DFT results

When C2H5/γ-TiAl(110) (Al-terminated) (1.37 nm² cell) is calculated with RPBE//rev-vdW-DF2 (remark: not checked against measurements; the surface itself rearranges), the mean reaction energy per adsorbate for forming the adlayer from CH4(g) and H2(g), at 2.2 nm⁻² is 1.84 eV, the mean reaction energy per adsorbate for forming the adlayer from CH4(g) and H2(g), at 2.9 nm⁻² is 1.79 eV, the mean reaction energy per adsorbate for forming the adlayer from CH4(g) and H2(g), at 3.7 nm⁻² is 1.78 eV, the mean reaction energy per adsorbate for forming the adlayer from CH4(g) and H2(g), at 4.4 nm⁻² is 1.80 eV, the mean reaction energy per adsorbate for forming the adlayer from CH4(g) and H2(g), at 5.1 nm⁻² is 1.86 eV and the mean reaction energy per adsorbate for forming the adlayer from CH4(g) and H2(g), at 5.8 nm⁻² is 1.95 eV. When a near-interface N dangling bond with two Si back bonds for Si3N4 on polar-oriented Al0.25Ga0.75N (1.8 Å into the amorphous Si3N4 from interface 2, the N face, (000-1), of Al0.25Ga0.75N against Si3N4, total charge 0, reaction: among the atoms of N• + H2, a step that breaks N-H and N-H and forms N-Si, N-H and Si-H) is calculated with HISS + transition-state theory with a kT/h prefactor (remark: one path at one site in one model; a more direct path may be much lower; the dangling bond's spin starts on another atom; more than one step, with one saddle converged; not checked against measurements), the order of magnitude, log10(k/s⁻¹), of the forward rate with zero-point vibrational energy correction at 125 °C is -16.0 and the order of magnitude, log10(k/s⁻¹), of the forward rate with zero-point vibrational energy correction at 400 °C is -4.0. We ran harmonic transition-state theory on r2SCAN+rVV10//rev-vdW-DF2 on the reaction Hf(N(CH3)2)2(NH3)* → Hf(N(CH3)2)2(NH2)* + H* on Hf/N-terminated HfN(100) (remark: the same calculation in rev-vdW-DF2 missed its lab check on barriers; the program warned about an electronic state; the barrier may be too low, as DFT didn't follow the whole path) and found that its log10 of the forward rate coefficient in s⁻¹ at 200 °C is 8.2, its log10 of the forward rate coefficient in s⁻¹ at 300 °C is 8.8, its log10 of the forward rate coefficient in s⁻¹ at 400 °C is 9.3 and its common logarithm of the rate constant of the back reaction in s⁻¹ per site, at 300 °C and unit coverages is -0.7. When the BH3* + F* → BH2* + HF* step on the (321) surface of Mo is calculated with rev-vdW-DF2 (remark: this method missed its lab check), the activation barrier from reactants adsorbed at infinite separation is 1.74 eV.